First-principles data

| Crystal | Space group | Theory | Calculated bandgap [eV] |
|---|---|---|---|
| Mg6Cd2S5Te3 | P3m1, #156 | HSE06 | 1.38 |